r²SCAN+rVV10 predicts that a bilayer of GaSe-type GaInSe2 (Se-In-Ga-Se from the bottom) on SnSe2 midway between AbC AbbA and AbC BccB stacking (stacking listed bottom to top, anions in uppercase, layers strained to a common in-plane lattice constant) (remark: not checked against measurements) has an energy relative to AbC AbbA stacking of 16.18 meV per unit cell, a distance from the top atomic plane of the lower layer to the bottom atomic plane of the upper layer of 3.290 Å and an electrostatic potential difference (vacuum above minus vacuum below) of 309.0 mV.